Simulation summary

1. bare α-Al$_2$O$_3$ (0001) substrate, C atom (bonded to 3 H and C; 2.9 Å above the adsorbate-free surface's top heavy atom) of intact adsorbed AlEt3, θ = 0.73 nm⁻²: r2SCAN ΔSCF on r2SCAN+rVV10 geometries (remark: not checked against measurements; at best metastable, as a reacted form is lower) ΔE$_B$(C 1s) relative to C bound to 3 H and C in the free Al(C2H5)3 molecule -0.64 eV, initial-state part of the C 1s shift (relative to C bonded to 3 H and C in gaseous AlEt3) 0.32 eV, final-state (screening) part of the C 1s shift (relative to C bonded to 3 H and C in gaseous AlEt3) -0.96 eV
2. P42/nmc tetragonal Hf$_{0.5}$Zr$_{0.5}$O$_2$:(Sc,F), Sc on 6.25% of cation sites, F on 3.12% of anion sites, zero stress, one Hf$_{15}$Zr$_{15}$Sc$_2$O$_{62}$F$_2$ special quasirandom structure (SQS): DFT (LDA) (remark: the same calculation in r2SCAN+rVV10 missed its lab check; the cell is held, and may deform if free) average low-frequency dielectric constant at constant strain 47.3, smallest principal component of the clamped static dielectric tensor 19.5, intermediate principal clamped static permittivity ε^S 56.4, highest principal component of the static clamped-strain permittivity 65.9
3. Si(100)-(2×1), with one OH and one H on each dimer, and every OH on the same side of the row, O atom (in a molecule with no bond to the surface; bonded to C; accepting an H bond from O) of intact adsorbed acetic acid, coverage 0.85 per nm²: r2SCAN on r2SCAN+rVV10 geometries (remark: at best metastable, as a reacted form is lower) Bader atomic charge q(O) in the electronic ground state -1.25 e, Bader charge of O with the core hole (hole charge included) -0.71 e, number of electrons gained by the adsorbate on core-hole formation from Bader analysis, which overestimates the charge transfer 0.10
4. splitting of C$_2$HF$_5$⁺ in vacuum into neutral CF$_3$ and the CHF$_2$ cation, parent molecule: pentafluoroethane: ωB97M-V//ωB97X-D3(BJ) (remark: not checked against measurements) dissociation energy (T = 0 K) 0.84 eV
5. amorphous phase of In-Ga-Zn-O with 1:1:2 cation stoichiometry, O atom (bonded to 1 In and 2 Zn; 3.61 Å from the defect) at interstitial H (charge +1; as a hydroxyl; nearest metals In at 2.5 Å, In at 2.6 Å, Zn at 2.7 Å, In at 2.8 Å and Zn at 2.8 Å): DFT-r2SCAN (remark: such values missed their lab check; a learned potential made the glass) electric quadrupole coupling constant C_Q of the O-17 nucleus -2.44 MHz, asymmetry parameter of the nuclear quadrupole interaction 0.62
6. adsorbate-free Cu(111) surface, ordered monolayer of the phosphonic acid C6H2F5O3P (R-PO(OH)2 → RPO3H* + ½ H2, R = pentafluorophenyl), surface density 3.04 molecules per nm², 1 in each cell: optB88-vdW on rev-vdW-DF2 geometries (remark: this kind of calculation missed its lab check; such changes were mostly too negative; noisy by about 0.05 eV) ΔΦ 0.00 eV
7. amorphous In-Zn oxide (In:Zn = 1:5), Zn atom (neighbours O at 1.94, 1.95 and 1.95 Å; nearest metal Zn at 2.81 Å; 2.3 Å from the defect) at an O vacancy (charge +1; the missing O was bonded to 4 Zn; nearest metals Zn at 1.8 Å, Zn at 2.1 Å, Zn at 2.3 Å, Zn at 2.6 Å and Zn at 3.6 Å): LAK on r2SCAN geometries (remark: a learned potential made the glass; it may ionize in a larger cell; this form is never the stable one in HSE06) local s spin magnetization inside the PAW sphere 0.028 electrons, p component of the local spin magnetization in the PAW sphere 0.034 electrons, d contribution to the atomic spin moment inside the PAW sphere 0.006 electrons
8. Si$_{22}$C$_{22}$O$_{33}$H$_{66}$ model of organosilicate glass (SiCOH) with a methyl-to-silicon ratio of 1, reaction Si-CH3 + HCl → Si-Cl + CH4 of one molecule with one Si-CH3 bond, site selected as typical, Si–C distance 1.84 Å, first shell of 3 O and 1 C for the attacked Si, 3 H and 1 Si for the leaving C, Si–C–neighbor angles 109°, 112°, 112°: transition-state theory on r2SCAN+rVV10 (remark: not checked against measurements; the glass is a bond-switching model; no tunnelling or back reaction) log₁₀ A (pre-exponential factor A in s⁻¹, with zero-point correction, 900 °C) 12.3
9. gaseous Pt(OH)2, name: dihydroxoplatinum: ωB97X-D3(BJ) (remark: a ground state's spin is unsure) centre-to-ligand Pt–O distance 1.867 angstrom, O-Pt-O bond angle 180 degrees
10. gaseous PdCp, name: (cyclopentadienyl)palladium: ωB97M-V//ωB97X-D3(BJ) (remark: not checked against measurements; a structure keeps a stray imaginary mode) vertical ionization energy 7.00 eV, AIE 6.98 eV, vertical EA 0.89 eV, EA (adiabatic, to the rearranged anion) 1.21 eV
11. zinc-blende ZnSe (F-43m), 300 K, relaxation-time approximation: HSE06 (partly with r2SCAN force constants) + Boltzmann transport (3- and 4-phonon and isotope scattering) frequency at which the cumulative κ$_L$ reaches 10% of its total 0.46 THz, frequency at which the cumulative κ$_L$ reaches 50% of its total 1.5 THz, frequency at which the cumulative κ$_L$ reaches 90% of its total 3.1 THz
12. wurtzite ZnO(0001) with a bridging hydroxyl coverage of 5.6 OH/nm², reaction O-H* + InEt3 → O-InEt2* + C2H6 (first ligand exchange), 1.08 nm² simulation cell: r2SCAN+rVV10 (remark: not checked against measurements; the polar slab has an unscreened field) ΔE$_{ads}$ before reaction (negative if bound) -1.91 eV, energy of reaction between isolated reactants and isolated products -2.17 eV, energy of reaction from isolated reactants to isolated products, at the best site identified -2.45 eV, E(adsorbed products) − E(separated reactants), before desorption -2.59 eV, desorption energy of the gas-phase product 0.42 eV
13. a-InGaZnO$_4$ obtained at a quenching rate of 3 K ps⁻¹, O atom (bonded to 1 Ga and 2 Zn; 2.87 Å from the defect) at interstitial H (charge -1; as a hydroxyl; nearest metals Ga at 2.4 Å, Zn at 2.5 Å, Zn at 2.9 Å, Zn at 2.9 Å and Ga at 3.1 Å): HSE06 on r2SCAN geometries (remark: such values missed their lab check; a learned potential made the glass; metals trap two of the electrons, and in HSE06 such forms are almost never as stable as charge +1) electric quadrupole coupling constant C_Q of the O-17 nucleus 5.36 MHz
14. gaseous SbClBr2⁻, doublet, anion of: dibromochloroantimony: ωB97X-D3(BJ) zero-point energy correction 0.054 eV
15. Ge-Si bond-breaking step in wet etching of SiGe (modeled by the Ge(OH)$_2$F-SiH$_3$ cluster) by liquid water, +3 explicit H2O, pure H2O, associative: ωB97M-V/SMD//B3LYP-D4 (remark: this method missed its lab check; ωB97M-V's barriers for Ge and SiGe are far above those from measured etch rates) Gibbs free energy barrier at 25 °C (largest rise from the reactants or any preceding minimum) 187.0 kJ mol⁻¹, lg(k/s⁻¹) per bond from Eyring theory in pure H2O at 25 °C -20.0
16. aqueous cleavage of the Si-O bond of SiF3-OPO(OH)2 (a cluster model of phosphosilicate glass) by HF with H3O⁺, 3 additional explicit water molecules, 1 M preassociated etchant, associative pathway: r2SCAN-D4/SMD//B3LYP-D4 (remark: this method missed its lab check; the change with temperature is unreliable) log10 of the reaction rate per bond in 1/s from the Eyring equation at 80 °C with the preassociated etchant complex at 1 M 9.3